DFT results

compound; space group; theory; bulk elastic modulus [GPa]
Y5Sc3Sb6As2; R-3m; PET-OMAD-S+D3(BJ) (machine-learned potential); 71